Calculated properties

According to DFT (r2SCAN), cubic Ta3RuAl2C (space group #227) has an avg. Bader vol. (Ta) of 14.8 Å^3, an avg. Bader vol. (Ru) of 27.8 Å^3, an avg. Bader vol. (Al) of 7.7 Å^3 and an avg. Bader vol. (C) of 11.6 Å^3.